Relaxed structures from a DFT study of interstitial O near the interface of amorphous Al2O3 on amorphous InGa3Zn2O8

They can include metastable forms and reference structures, such as a clean host or a free molecule. Learned potentials proposed many of the starting structures, and made any amorphous part.

A periodic cell (Al52Ga30In10O159Zn20, charge +1, net moment 1 μB), relaxed in r2SCAN:
271
Lattice="11 0 0 0 11 0 0 0 25.3497" pbc="T T T"
Ga 8.363 3.898 0.241
O 7.871 9.383 0.236
O 0.291 9.913 0.299
In 2.517 3.902 0.447
Zn 7.566 0.333 0.718
Zn 3.634 0.674 0.704
O 5.607 7.19 0.735
Ga 9.59 9.097 0.933
Ga 5.545 5.23 0.968
Ga 3.442 7.337 1.014
O 5.809 3.195 1.22
O 3.688 5.464 1.177
O 8.953 5.455 1.165
O 1.518 7.728 1.214
In 10.984 6.194 1.261
O 8.974 2.817 1.63
O 3.01 2.292 1.682
Zn 10.915 2.875 1.713
O 3.304 10.097 1.734
O 0.376 1 1.784
Zn 1.454 9.701 1.911
O 8.984 10.559 2.142
O 6.266 0.348 2.182
O 0.79 4.463 2.328
O 9.857 7.796 2.327
Ga 6.03 2.089 2.627
O 6.012 5.501 2.806
Zn 8.299 6.403 2.766
O 3.929 7.814 2.789
O 7.252 7.994 3.105
Ga 10.291 0.379 3.159
Zn 8.666 3.683 3.281
Ga 5.619 7.276 3.33
Ga 2.814 2.006 3.455
Ga 3.857 9.859 3.455
In 7.282 10.008 3.462
O 0.373 9.828 3.597
O 4.638 2.539 3.867
Zn 4.757 4.57 3.888
O 0.938 6.715 3.876
O 7.262 2.449 3.959
Ga 10.702 8.072 3.954
O 2.868 0.342 4.133
Ga 1.258 4.813 4.077
O 10.001 1.848 4.283
O 8.716 5.243 4.314
Zn 2.784 7.136 4.321
O 5.42 9.779 4.41
O 1.743 2.942 4.576
O 3.1 5.208 4.681
O 8.635 10.68 4.936
O 2.946 8.91 5.037
Zn 1.597 10.343 5.11
Ga 8.308 1.522 5.213
O 5.159 7.22 5.161
Ga 5.487 2.454 5.558
O 5.89 4.264 5.617
O 10.016 7.994 5.624
Zn 10.705 2.898 5.835
O 0.511 4.691 5.823
Ga 4.615 8.848 5.968
O 6.657 1.17 6.152
In 7.795 4.996 6.209
Zn 4.784 5.848 6.389
O 8.759 2.87 6.499
In 2.437 3.851 6.511
Zn 10.726 6.32 6.564
O 4.038 2.422 6.727
In 9.09 9.555 6.676
O 0.545 10.298 6.669
O 4.514 10.441 6.995
O 7.056 9.152 7.197
O 0.949 2.435 7.414
O 1.337 7.042 7.411
Ga 6.292 10.805 7.377
O 9.17 5.765 7.495
O 6.293 6.003 7.641
Zn 1.538 0.578 7.693
O 3.632 5.072 7.741
Ga 0.853 8.733 7.715
O 4.189 8.034 7.773
O 8.813 0.232 8.08
Ga 4.423 1.9 8.438
In 7.998 2.2 8.445
O 10.113 8.812 8.415
O 6.096 1.14 8.713
Zn 2.856 6.692 8.66
Ga 3.835 9.768 8.666
In 6.145 7.814 8.752
O 3.112 0.731 8.88
Ga 5.412 4.813 8.91
O 2.003 9.51 8.879
O 7.094 3.975 9.05
Ga 0.34 2.702 9.163
Zn 8.751 5.086 9.226
O 9.629 3.209 9.512
O 5.446 9.675 9.639
O 0.199 0.87 9.723
O 4.477 3.274 9.654
O 1.565 3.92 9.814
Ga 9.485 7.866 9.828
Ga 9.544 10.939 9.782
O 4.837 6.277 9.947
O 7.745 7.363 9.97
Zn 1.853 0.029 10.318
O 9.998 6.205 10.393
O 2.039 6.907 10.548
Zn 6.276 0.208 10.551
O 8.176 1 10.576
Ga 3.048 3.323 10.793
O 9.758 9.44 10.924
In 0.709 5.367 11.156
O 2.945 9.812 11.29
O 2.42 1.729 11.498
In 9.136 2.62 11.62
Ga 4.422 6.312 11.735
Zn 7.818 6.313 11.655
Ga 2.16 8.276 11.787
O 3.48 4.654 12.016
O 5.309 0.946 12.072
O 10.938 3.569 12.111
O 8.117 4.449 12.059
O 6.054 6.855 12.406
Zn 3.618 0.171 12.484
Ga 9.813 9.05 12.735
O 10.246 1.096 12.78
Ga 1.033 1.547 12.767
O 3.457 7.466 12.893
O 0.615 8.328 12.934
O 8.494 7.763 12.995
O 0.775 5.643 13.262
Ga 6.143 1.821 13.408
O 1.93 0.058 13.506
Ga 6.712 8.17 13.544
O 7.999 2.2 13.634
O 5.862 3.63 13.59
Zn 3.962 4.046 13.75
Al 7.66 4.081 13.707
O 6.625 9.96 13.812
Al 0.205 4.097 13.869
O 1.422 2.799 14.006
Al 0.776 7.069 14.198
O 9.76 10.033 14.297
Ga 9.404 0.981 14.514
O 9.537 4.357 14.596
O 7.391 5.566 14.703
Al 3.745 7.513 14.679
O 4.138 5.683 14.97
O 5.498 1.299 15.111
O 5.657 7.553 15.068
O 3.378 9.301 15.096
Al 2.054 10.526 15.148
O 10.304 7.289 15.189
O 2.113 6.906 15.287
Al 6.487 10.788 15.334
Al 9.003 6.034 15.35
O 3.305 3.421 15.549
Al 5.822 5.699 15.582
O 10.51 2.021 15.736
Al 10.234 9.034 15.66
O 8.079 0.419 15.845
Al 1.549 2.571 15.802
O 0.88 4.361 15.789
Al 2.548 5.188 15.859
O 2.317 0.99 16.068
O 7.953 7.977 16.08
O 0.766 9.7 16.103
Al 4.798 2.635 16.169
Al 9.782 3.55 16.434
O 5.851 4.043 16.407
O 5.734 9.77 16.524
O 8.691 8.953 16.619
Al 4.051 9.426 16.733
O 8.988 5.185 16.908
Al 6.157 8.022 16.902
O 8.124 2.866 16.973
O 6.561 6.245 17.218
O 4.268 7.741 17.186
Al 7.315 4.43 17.383
Al 8.05 1.186 17.468
O 2.702 5.344 17.605
O 4.386 1.932 17.691
O 2.942 10.239 17.69
O 1.619 2.642 17.771
Al 1.215 9.637 17.91
Al 2.745 1.063 17.97
O 10.365 3.48 18.197
Al 3.025 6.992 18.214
O 1.563 7.937 18.224
O 6.625 0.583 18.31
Al 1.35 4.387 18.4
O 10.466 9.151 18.423
O 9.469 0.822 18.474
O 6.845 8.457 18.489
O 1.019 0.303 18.623
Al 0.009 1.855 18.602
O 0.224 5.733 18.583
Al 9.565 5.072 18.985
Al 7.355 6.8 18.972
Al 10.883 7.446 19.012
O 7.617 4.789 19.1
O 9.104 6.873 19.083
Al 5.238 1.547 19.24
Al 6.465 10.039 19.389
Al 9.57 10.293 19.434
O 3.49 0.955 19.719
O 4.806 9.363 19.694
O 3.592 6.795 19.84
O 6.07 2.914 20.139
O 2.012 4.284 20.112
O 6.077 6.436 20.152
O 8.05 10.033 20.221
O 0.57 1.966 20.297
Al 1.079 0.211 20.539
O 5.846 0.467 20.625
Al 6.239 4.695 20.571
O 2.151 9.757 20.589
O 9.903 4.714 20.704
O 0.312 7.474 20.727
Al 5.028 7.843 20.687
Al 3.848 10.463 20.712
Al 3.065 5.519 20.904
O 10.496 10.471 20.879
Al 1.431 3.068 21.298
O 4.485 4.599 21.426
Al 6.684 1.815 21.501
Al 0.163 5.826 21.607
Al 1.822 8.171 21.584
O 6.353 8.6 21.659
O 3.683 8.258 21.909
Al 7.719 9.584 21.915
O 8.362 2.359 21.977
O 1.925 6.27 22.005
O 7.288 4.883 22.061
Al 8.969 4.221 22.166
O 1.141 0.44 22.324
O 2.799 2.473 22.293
O 0.535 4.022 22.436
O 4.025 10.95 22.501
Al 4.245 3.401 22.702
Al 10.728 10.224 22.66
O 9.869 6.034 22.809
O 9.204 9.072 22.75
O 7.219 0.124 22.86
O 5.732 2.463 22.862
Al 2.611 0.851 23.094
O 0.918 8.863 23.069
O 5.085 6.413 23.417
Al 8.559 1.401 23.485
Al 6.659 5.786 23.462
Al 4.297 7.936 23.509
Al 5.489 10.816 23.54
Al 9.328 7.485 23.576
O 10.051 0.508 23.919
O 9.337 3.744 23.957
Al 0.097 3.987 24.107
O 7.659 7.124 24.069
O 5.465 9.162 24.176
O 4.126 3.502 24.456
O 2.181 0.57 24.741
O 2.965 8.024 24.658
Al 5.778 2.608 24.789
O 6.699 4.591 24.838
Al 1.14 8.401 24.809
O 5.193 0.877 24.915
O 7.597 1.935 24.886
O 0.979 5.191 25.02
O 10.352 7.717 25.009
O 0.585 2.618 25.114
Al 6.656 8.208 25.093
Al 0.473 0.772 25.268

A periodic cell (Al52Ga30In10O159Zn20, charge +2), relaxed in r2SCAN:
271
Lattice="11 0 0 0 11 0 0 0 25.3497" pbc="T T T"
Ga 8.368 3.883 0.233
O 7.881 9.386 0.237
O 0.297 9.913 0.305
In 2.518 3.897 0.444
Zn 7.587 0.339 0.728
Zn 3.633 0.669 0.714
O 5.594 7.173 0.692
Ga 9.598 9.096 0.941
Ga 5.543 5.216 0.974
Ga 3.435 7.327 1.028
O 5.81 3.196 1.224
O 8.953 5.447 1.155
O 3.685 5.455 1.192
O 1.522 7.728 1.224
In 10.989 6.19 1.26
O 8.994 2.811 1.619
O 3.01 2.29 1.683
Zn 10.935 2.874 1.718
O 3.311 10.089 1.744
O 0.385 0.997 1.793
Zn 1.457 9.707 1.922
O 8.995 10.56 2.144
O 6.273 0.344 2.179
O 0.793 4.47 2.336
O 9.86 7.787 2.329
Ga 6.033 2.083 2.628
O 6.009 5.508 2.808
Zn 8.3 6.395 2.759
O 3.941 7.804 2.8
O 7.247 7.994 3.056
Ga 10.296 0.377 3.171
Zn 8.685 3.661 3.279
Ga 5.626 7.277 3.358
Ga 2.813 2.005 3.456
Ga 3.864 9.862 3.466
In 7.291 10.004 3.459
O 0.378 9.824 3.606
O 4.638 2.53 3.866
Zn 4.753 4.556 3.874
O 0.943 6.715 3.887
O 7.27 2.446 3.953
Ga 10.701 8.07 3.957
O 2.866 0.343 4.139
Ga 1.263 4.82 4.089
O 10 1.855 4.286
O 8.717 5.233 4.298
Zn 2.776 7.149 4.326
O 5.433 9.763 4.408
O 1.758 2.963 4.575
O 3.124 5.229 4.719
O 8.646 10.676 4.93
O 2.968 8.914 5.047
Zn 1.606 10.339 5.126
Ga 8.299 1.514 5.216
O 5.204 7.228 5.191
Ga 5.473 2.44 5.564
O 5.873 4.254 5.609
O 9.999 7.979 5.618
Zn 10.692 2.897 5.848
O 0.504 4.691 5.833
Ga 4.638 8.86 5.989
O 6.65 1.157 6.146
In 7.782 4.966 6.182
Zn 4.749 5.839 6.362
O 8.747 2.869 6.497
In 2.423 3.839 6.532
Zn 10.716 6.321 6.569
O 4.028 2.426 6.732
In 9.082 9.545 6.675
O 0.532 10.289 6.666
O 4.525 10.451 7.006
O 7.043 9.14 7.187
O 0.936 2.435 7.417
O 1.336 7.04 7.397
Ga 6.307 10.805 7.407
O 9.143 5.755 7.469
O 6.263 6.001 7.608
Zn 1.496 0.567 7.728
O 3.635 5.083 7.739
Ga 0.846 8.729 7.719
O 4.187 8.039 7.782
O 8.783 0.223 8.077
Ga 4.415 1.894 8.441
O 10.103 8.795 8.404
In 7.996 2.211 8.454
O 6.096 1.161 8.718
Zn 2.854 6.712 8.668
Ga 3.831 9.781 8.676
In 6.141 7.815 8.763
O 3.106 0.728 8.885
Ga 5.381 4.813 8.909
O 1.994 9.513 8.878
O 7.085 4.014 9.004
Ga 0.33 2.716 9.172
Zn 8.746 5.12 9.237
O 9.617 3.225 9.505
O 4.469 3.276 9.649
O 5.465 9.692 9.623
O 0.196 0.868 9.694
O 1.571 3.922 9.806
Ga 9.486 7.869 9.838
Ga 9.532 10.948 9.779
O 4.842 6.284 9.942
O 7.761 7.285 9.924
Zn 1.853 0.042 10.337
O 10.039 6.21 10.357
O 2.064 6.912 10.542
Zn 6.273 0.224 10.565
O 8.172 1.022 10.565
Ga 3.045 3.32 10.799
O 9.735 9.447 10.913
In 0.729 5.376 11.16
O 2.963 9.817 11.28
O 2.41 1.73 11.5
In 9.129 2.63 11.629
Ga 4.418 6.319 11.737
Zn 7.796 6.313 11.67
Ga 2.169 8.285 11.783
O 3.487 4.654 12.01
O 5.303 0.966 12.072
O 10.922 3.591 12.096
O 8.107 4.456 12.064
O 6.046 6.883 12.393
Zn 3.628 0.164 12.5
Ga 9.815 9.051 12.73
O 10.248 1.103 12.769
Ga 1.035 1.542 12.78
O 3.447 7.464 12.896
O 0.615 8.322 12.906
O 8.488 7.769 12.962
O 0.807 5.633 13.263
Ga 6.148 1.835 13.41
O 1.931 0.053 13.505
O 8.007 2.202 13.629
O 5.873 3.641 13.604
Ga 6.719 8.176 13.56
Zn 3.969 4.049 13.747
Al 7.689 4.094 13.734
O 6.619 9.97 13.796
Al 0.173 4.108 13.857
O 1.39 2.811 14.008
Al 0.778 7.07 14.186
O 9.761 10.042 14.28
Ga 9.408 0.984 14.512
O 9.516 4.369 14.605
O 7.372 5.57 14.719
Al 3.736 7.508 14.685
O 4.123 5.674 14.971
O 5.5 1.298 15.105
O 5.638 7.547 15.056
O 3.368 9.299 15.093
O 10.315 7.294 15.151
Al 2.037 10.513 15.151
O 2.104 6.903 15.291
Al 6.501 10.791 15.323
Al 8.931 6.156 15.412
O 3.288 3.413 15.54
Al 5.8 5.688 15.588
O 10.512 2.021 15.745
Al 10.2 9.032 15.652
O 8.085 0.426 15.84
Al 1.526 2.558 15.8
O 0.853 4.351 15.823
Al 2.53 5.179 15.853
O 7.963 7.901 15.988
O 2.305 0.979 16.067
O 0.745 9.694 16.111
Al 4.788 2.631 16.156
Al 9.805 3.59 16.41
O 5.841 4.034 16.416
O 5.746 9.773 16.513
O 8.769 8.829 16.683
Al 4.062 9.421 16.72
Al 6.212 8.027 16.846
O 8.991 5.211 16.929
O 8.145 2.882 16.97
O 6.541 6.233 17.233
O 4.275 7.738 17.171
Al 7.315 4.428 17.375
Al 8.067 1.199 17.452
O 2.689 5.34 17.601
O 4.384 1.924 17.679
O 2.956 10.23 17.695
O 1.618 2.629 17.771
Al 1.216 9.636 17.907
Al 2.744 1.058 17.961
O 10.383 3.495 18.196
Al 3.033 6.989 18.188
O 1.569 7.934 18.236
O 6.637 0.598 18.305
Al 1.332 4.375 18.379
O 9.468 0.826 18.486
O 6.835 8.457 18.468
O 10.495 9.161 18.486
O 1.029 0.3 18.631
Al 0.013 1.854 18.595
O 0.226 5.74 18.621
Al 7.342 6.802 18.946
Al 9.556 5.068 18.975
Al 10.884 7.455 19.005
O 7.61 4.789 19.102
O 9.1 6.877 19.102
Al 5.239 1.56 19.224
Al 6.473 10.048 19.338
Al 9.561 10.299 19.448
O 3.493 0.971 19.715
O 4.831 9.361 19.73
O 3.61 6.791 19.82
O 6.063 2.92 20.142
O 2.014 4.272 20.098
O 6.091 6.448 20.165
O 8.031 10.008 20.225
O 0.562 1.964 20.299
Al 1.074 0.21 20.541
O 5.835 0.47 20.617
Al 6.253 4.697 20.56
O 2.174 9.766 20.612
O 9.884 4.711 20.706
O 0.304 7.472 20.738
Al 5.014 7.826 20.685
Al 3.873 10.504 20.709
Al 3.067 5.507 20.864
O 10.484 10.481 20.898
Al 1.439 3.06 21.29
O 4.486 4.614 21.433
Al 6.674 1.813 21.495
Al 0.146 5.801 21.606
Al 1.83 8.195 21.594
O 6.348 8.572 21.704
O 3.687 8.217 21.924
Al 7.72 9.587 21.926
O 8.354 2.351 21.971
O 1.914 6.284 21.951
O 7.286 4.877 22.062
Al 8.953 4.192 22.159
O 1.141 0.443 22.331
O 2.804 2.469 22.294
O 0.551 4.032 22.427
O 4.029 10.943 22.51
Al 4.247 3.401 22.7
Al 10.727 10.234 22.671
O 9.874 6.033 22.817
O 9.204 9.072 22.757
O 7.217 0.122 22.861
O 5.729 2.456 22.864
Al 2.612 0.848 23.099
O 0.92 8.864 23.075
O 5.099 6.419 23.421
Al 8.56 1.403 23.486
Al 6.679 5.779 23.468
Al 4.303 7.945 23.529
Al 9.339 7.486 23.581
Al 5.492 10.831 23.55
O 10.049 0.51 23.929
O 9.342 3.728 23.944
Al 0.102 3.984 24.099
O 7.668 7.124 24.073
O 5.482 9.166 24.171
O 4.133 3.515 24.454
O 2.185 0.565 24.747
O 2.968 8.021 24.668
Al 5.777 2.611 24.791
O 6.703 4.586 24.837
Al 1.143 8.405 24.818
O 5.189 0.884 24.924
O 7.596 1.937 24.887
O 0.984 5.191 25.014
O 10.36 7.715 25.015
O 0.593 2.619 25.112
Al 6.672 8.211 25.097
Al 0.477 0.772 25.275

A periodic cell (Al52Ga30In10O159Zn20), relaxed in r2SCAN:
271
Lattice="11 0 0 0 11 0 0 0 25.3497" pbc="T T T"
Ga 8.367 3.895 0.238
O 7.868 9.375 0.243
O 0.294 9.913 0.302
In 2.52 3.897 0.439
Zn 7.563 0.326 0.711
Zn 3.636 0.671 0.698
O 5.623 7.19 0.765
Ga 9.591 9.093 0.934
Ga 5.547 5.227 0.964
Ga 3.438 7.334 1.011
O 5.804 3.187 1.216
O 3.689 5.463 1.17
O 8.954 5.452 1.17
O 1.517 7.727 1.214
In 10.984 6.191 1.26
O 8.976 2.812 1.627
O 3.009 2.289 1.68
Zn 10.918 2.874 1.71
O 3.304 10.098 1.735
O 0.376 0.998 1.785
Zn 1.454 9.702 1.914
O 8.987 10.556 2.142
O 6.267 0.341 2.178
O 0.788 4.462 2.329
O 9.86 7.793 2.329
Ga 6.031 2.082 2.623
O 6.009 5.489 2.807
Zn 8.304 6.395 2.775
O 3.924 7.812 2.787
O 7.259 7.984 3.123
Ga 10.292 0.375 3.163
Zn 8.672 3.669 3.284
Ga 5.618 7.27 3.313
Ga 2.814 2.002 3.453
Ga 3.854 9.854 3.456
In 7.285 10.002 3.461
O 0.377 9.826 3.601
O 4.64 2.527 3.866
Zn 4.76 4.56 3.894
O 0.947 6.714 3.876
O 7.267 2.435 3.953
Ga 10.708 8.068 3.956
O 2.864 0.338 4.132
Ga 1.261 4.809 4.079
O 10.001 1.846 4.286
O 8.714 5.229 4.316
Zn 2.792 7.131 4.332
O 5.421 9.773 4.404
O 1.745 2.938 4.574
O 3.102 5.201 4.679
O 8.644 10.67 4.93
O 2.95 8.91 5.039
O 5.149 7.214 5.149
Zn 1.602 10.344 5.125
Ga 8.304 1.51 5.216
Ga 5.483 2.438 5.561
O 5.889 4.248 5.618
O 10.01 7.98 5.619
O 0.511 4.686 5.821
Zn 10.694 2.899 5.85
Ga 4.624 8.844 5.97
O 6.651 1.146 6.138
In 7.792 4.982 6.215
Zn 4.784 5.845 6.386
O 8.751 2.856 6.5
In 2.431 3.841 6.518
Zn 10.727 6.315 6.575
O 4.034 2.416 6.726
In 9.093 9.544 6.677
O 0.536 10.283 6.672
O 4.522 10.438 6.992
O 7.056 9.141 7.191
O 0.942 2.436 7.42
O 1.348 7.037 7.403
Ga 6.299 10.797 7.393
O 9.177 5.733 7.49
O 6.291 6.001 7.632
Zn 1.491 0.567 7.738
O 3.632 5.069 7.733
Ga 0.852 8.721 7.726
O 4.194 8.033 7.776
O 8.812 0.223 8.072
Ga 4.42 1.897 8.439
O 10.108 8.787 8.41
In 8.006 2.201 8.462
O 6.099 1.148 8.708
Zn 2.862 6.686 8.671
Ga 3.836 9.77 8.664
In 6.15 7.806 8.762
O 3.116 0.722 8.879
Ga 5.414 4.81 8.911
O 2.002 9.511 8.881
O 7.096 3.98 9.048
Ga 0.346 2.718 9.18
Zn 8.743 5.109 9.246
O 9.63 3.21 9.511
O 4.478 3.274 9.649
O 5.463 9.687 9.623
O 0.218 0.862 9.687
O 1.592 3.927 9.797
Ga 9.552 10.942 9.776
O 4.836 6.274 9.942
O 7.761 7.306 9.948
Ga 9.489 7.869 9.852
Zn 1.875 0.035 10.341
O 10.035 6.208 10.368
Zn 6.269 0.226 10.565
O 8.18 1.005 10.556
O 2.058 6.906 10.551
Ga 3.057 3.319 10.803
O 9.774 9.452 10.915
In 0.724 5.367 11.16
O 2.965 9.803 11.296
O 2.421 1.724 11.495
In 9.136 2.614 11.637
Ga 4.428 6.318 11.74
Zn 7.814 6.31 11.697
Ga 2.163 8.273 11.804
O 5.284 1.006 12.048
O 3.5 4.647 12.022
O 10.972 3.543 12.053
O 8.155 4.457 12.089
O 6.052 6.884 12.392
Zn 3.639 0.154 12.513
Ga 9.821 9.074 12.744
O 10.259 1.089 12.772
Ga 1.042 1.535 12.77
O 3.452 7.455 12.899
O 8.465 7.827 12.923
O 0.609 8.315 12.921
O 0.711 5.623 13.262
Ga 6.144 1.853 13.398
O 1.94 0.047 13.509
Ga 6.708 8.213 13.543
O 7.995 2.139 13.581
O 5.926 3.668 13.625
Al 0.149 4.063 13.836
Zn 4.019 4.063 13.758
Al 7.782 4.081 13.775
O 6.544 10.006 13.761
O 1.378 2.786 14.017
Al 0.719 7.052 14.203
O 9.745 10.054 14.297
Ga 9.411 0.989 14.528
O 9.508 4.085 14.565
O 7.439 5.596 14.724
Al 3.726 7.498 14.695
O 4.134 5.679 14.982
O 5.643 7.554 15.036
O 5.482 1.32 15.093
O 3.348 9.282 15.1
O 10.27 7.326 15.156
Al 2.03 10.511 15.161
O 2.083 6.87 15.261
Al 6.48 10.806 15.307
O 3.288 3.418 15.529
Al 5.829 5.7 15.567
Al 8.776 6.429 15.604
Al 10.164 9.073 15.699
O 8.062 0.433 15.831
O 10.545 1.947 15.823
Al 1.508 2.538 15.81
O 0.835 4.334 15.814
Al 2.519 5.163 15.847
O 7.923 8.067 15.918
O 2.331 0.979 16.066
O 0.738 9.708 16.119
Al 4.788 2.646 16.161
Al 9.821 3.589 16.373
O 5.851 4.05 16.412
O 5.719 9.794 16.499
Al 4.049 9.408 16.728
Al 6.238 8.063 16.824
O 8.87 8.779 16.84
O 9.007 5.22 16.887
O 8.154 2.883 16.966
O 6.598 6.26 17.194
O 4.272 7.722 17.152
Al 8.065 1.198 17.446
Al 7.336 4.431 17.363
O 2.682 5.334 17.592
O 4.388 1.941 17.686
O 2.953 10.232 17.699
O 1.627 2.637 17.768
Al 1.216 9.638 17.921
Al 2.749 1.062 17.964
O 10.388 3.509 18.183
Al 3.029 6.983 18.186
O 1.573 7.932 18.215
O 6.633 0.6 18.301
Al 1.316 4.384 18.38
O 9.46 0.835 18.491
O 6.81 8.468 18.466
O 10.527 9.186 18.53
O 1.035 0.317 18.625
Al 0.008 1.861 18.57
O 0.223 5.754 18.609
Al 7.349 6.824 18.942
Al 9.564 5.083 18.982
Al 10.88 7.467 19.024
O 7.618 4.79 19.086
O 9.095 6.878 19.111
Al 5.245 1.558 19.229
Al 6.466 10.053 19.351
Al 9.554 10.308 19.448
O 3.505 0.964 19.716
O 4.816 9.378 19.715
O 3.6 6.796 19.82
O 6.066 2.934 20.133
O 2.009 4.285 20.099
O 6.087 6.449 20.142
O 8.031 10.004 20.219
O 0.558 1.976 20.285
Al 1.054 0.222 20.535
Al 6.253 4.712 20.548
O 5.866 0.487 20.622
O 2.141 9.768 20.6
O 9.899 4.71 20.706
O 0.307 7.481 20.745
Al 5.029 7.847 20.678
Al 3.836 10.475 20.704
Al 3.063 5.521 20.88
O 10.459 10.518 20.908
Al 1.43 3.071 21.282
O 4.489 4.618 21.424
Al 6.679 1.841 21.485
Al 0.164 5.825 21.595
Al 1.818 8.171 21.582
O 6.335 8.574 21.709
O 3.677 8.242 21.907
Al 7.707 9.565 21.913
O 8.357 2.356 21.985
O 1.928 6.263 21.996
O 7.288 4.885 22.058
Al 8.97 4.22 22.166
O 1.138 0.45 22.327
O 2.802 2.478 22.284
O 0.538 4.016 22.433
O 4.026 10.948 22.498
Al 4.246 3.412 22.691
Al 10.723 10.228 22.664
O 9.878 6.032 22.811
O 9.2 9.066 22.753
O 7.221 0.1 22.876
O 5.733 2.472 22.858
Al 2.612 0.857 23.087
O 0.918 8.869 23.073
Al 8.544 1.374 23.478
Al 6.66 5.783 23.461
O 5.084 6.407 23.465
Al 4.299 7.933 23.503
Al 5.49 10.805 23.535
Al 9.331 7.481 23.574
O 10.046 0.504 23.93
O 9.338 3.757 23.96
Al 0.098 3.99 24.101
O 7.664 7.116 24.077
O 5.453 9.16 24.198
O 4.126 3.499 24.45
O 2.183 0.575 24.737
O 2.966 8.022 24.658
Al 5.778 2.605 24.78
O 6.702 4.586 24.839
Al 1.141 8.402 24.808
O 5.193 0.875 24.907
O 7.597 1.93 24.882
O 0.982 5.19 25.021
O 10.353 7.716 25.01
O 0.584 2.62 25.113
Al 6.654 8.2 25.094
Al 0.472 0.772 25.265
